At the r²SCAN level, ScCe2B6C3 (space group No. 191) shows an avg. Bader vol. (Ce) of 17.2 Å³, an avg. Bader vol. (Sc) of 9.9 Å³, an avg. Bader vol. (B) of 8.0 Å³ and an avg. Bader vol. (C) of 13.4 Å³.